Simulation summary

When Ca5Ge3O11 [C2/m, no. 12] is calculated with HSE06, the net magnetic moment μ is 0.00 μB per atom.